Computed values

Crystal & Theory & Remark & Vacancy-mediated migration barrier of substitutional Mo on Rh sites along [001], as an Mo–vacancy pair [eV] & Vacancy-mediated migration barrier of substitutional Mo on Rh sites along [1-20], as an Mo–vacancy pair [eV] & Migration energy of the Mo interstitial or interstitialcy along [001] [eV] & Migration energy of the Mo interstitial or interstitialcy along [1-20] [eV] \\
\hline
Mo diffusion along the Σ5 (210)[001] symmetric tilt grain boundary in fcc Rh & r2SCAN meta-GGA & this method missed its lab check & 1.29 & 1.57 & 0.96 & 1.29 \\